Computed values

Task: estimate the GGA-PBE result for GeZr2O6 (Immm).
Answer: calculated band gap 0.8 eV

Q: What does MACE-MPA-0 (machine-learned potential) give for CdPTe3 (C2/m) (remark: doubtful: it includes the strain energy of another functional's geometry)?
A: The ΔE_f is -0.1 eV/atom.

Q: What does GGA-PBEsol give for Pb2FeTaO6 (P4/mmm) (remark: not the ground state)?
A: The volume is 13 Å³ per atom.

Q: What does r²SCAN give for ordered GaP0.75As0.25 (Amm2)?
A: The static relative permittivity is 12.